smithite (AgAsS2) (C2/c); HSE06 with spin-orbit coupling where it matters, at 300 K; hole density-of-states effective mass (HSE06) 2.09 m_0
chalcopyrite CdSnP2 (I-42d); HSE06 with spin-orbit coupling where it matters, at 300 K; hole density-of-states effective mass (HSE06) 0.44 m_0
2H-LiNbSe₂, carriers: holes; HSE06 with spin-orbit coupling where it matters, at 300 K; hole density-of-states effective mass (HSE06) 0.61 m_0
Ag₃PS₄ (#31); HSE06 with spin-orbit coupling where it matters, at 300 K; hole density-of-states effective mass (HSE06) 1.12 m_0
RbSb₅S₈ (#8); HSE06 with spin-orbit coupling where it matters, at 300 K; hole density-of-states effective mass (HSE06) 3.20 m_0
Zn₂VN₃ (#36); HSE06 with spin-orbit coupling where it matters, at 300 K; hole density-of-states effective mass (HSE06) 1.81 m_0; conduction-band DOS effective mass from HSE06 0.81 m_0
S4N2 (P42nm); HSE06 with spin-orbit coupling where it matters, at 300 K; hole density-of-states effective mass (HSE06) 16.24 m_0; conduction-band DOS effective mass from HSE06 1.48 m_0
Cd3SbI2Cl (Pm); HSE06 hybrid DFT; hole density-of-states effective mass (HSE06) 0.69 m_0; conduction-band DOS effective mass from HSE06 0.20 m_0; N_v*K* for holes (HSE06) 2.6; m_h* in the lightest direction (HSE06) 0.14 m_0; largest principal hole effective mass (HSE06) 3.40 m_0; smallest HSE06 direct gap between the top two valence bands near the band edge 0.47 eV